First-principles data

Nb$_2$NiAl$_3$ [R-3m]; r2SCAN+rVV10; formation energy -0.6 eV per atom
Mg2PN3 [Cmc21]; Boltzmann equation in r2SCAN; share of the lattice thermal conductivity that is tunnelling between modes at 300 K by the Boltzmann equation in r2SCAN 1.46 %; ratio of the best direction's lattice thermal conductivity to the worst's at 300 K by the Boltzmann equation in r2SCAN 1.40; lattice thermal conductivity in its worst direction at 300 K by the Boltzmann equation in r2SCAN 22.60 W/(m K); mean width of the phonons, as a share of their frequency, at 300 K by the Boltzmann equation in r2SCAN 0.92 %; mean lattice thermal conductivity at 300 K by the Boltzmann equation in r2SCAN 27.63 W/(m K)
Ba$_2$SrUO$_6$ [R-3]; HSE06; calculated band gap 4.2 eV
La2OS2 [P21/c]; HSE06; lattice thermal conductivity along a at 300 K by the Boltzmann equation in HSE06 2.83 W/(m K); lattice thermal conductivity along b at 300 K by the Boltzmann equation in HSE06 3.54 W/(m K); lattice thermal conductivity along c at 300 K by the Boltzmann equation in HSE06 3.25 W/(m K); free path beyond which half of the heat is carried at 300 K by the Boltzmann equation in HSE06 40.5 nm; mean lattice thermal conductivity with one isotope of each element at 300 K by the Boltzmann equation in HSE06 3.19 W/(m K); share of the heat-carrying phonons' scattering that is by four-phonon collisions at 300 K by the Boltzmann equation in HSE06 3.3 %
Gd3CuO6 [P-1], temperature: 300; Boltzmann equation in r2SCAN+U (remark: without scattering by spins); mean lattice thermal conductivity in r2SCAN+U at 300 K 3.53 W/(m K); lattice thermal conductivity in its worst direction at 300 K by the Boltzmann equation in r2SCAN+U 2.96 W/(m K); ratio of the best direction's lattice thermal conductivity to the worst's at 300 K by the Boltzmann equation in r2SCAN+U 1.36
Ni6DySi4 [#187]; r²SCAN; density 7.63 g/cm³; energy above competing phases 2 meV/atom; states at Fermi level 0.50 per eV per atom
bismuth niobate [P-1]; r²SCAN; shear modulus 49 GPa; Young's modulus 123 GPa
Pd13Te2 [P-1], (-211) surface; r²SCAN; surface energy 1.2 J/m²
Y4Zr3O12 [P-1]; r²SCAN; lattice thermal conductivity along a at 600 K by the Boltzmann equation in r2SCAN 3.37 W/(m K); lattice thermal conductivity along b at 600 K by the Boltzmann equation in r2SCAN 3.86 W/(m K); lattice thermal conductivity along c at 600 K by the Boltzmann equation in r2SCAN 3.01 W/(m K); free path beyond which half of the heat is carried at 600 K by the Boltzmann equation in r2SCAN 24.4 nm; mean lattice thermal conductivity with one isotope of each element at 600 K by the Boltzmann equation in r2SCAN 3.45 W/(m K); share of the heat-carrying phonons' scattering that is by four-phonon collisions at 600 K by the Boltzmann equation in r2SCAN 7.3 %
YScO$_2$(O$_2$) [Cm]; r²SCAN; formation energy -3.2 eV per atom
A15 Nb$_3$Ga, wavelength: 520, thickness: 10; r2SCAN, for the best-conducting or the mean polarisation (remark: above a zero of ε1 at 1.70 eV that is too damped to count); energy of the lowest plasmon for the best-conducting or the mean polarisation 19.50 eV
SmMoO$_4$F [P2$_1$/c]; r²SCAN (remark: 4f moments left out); net magnetic moment 0.0 μB per atom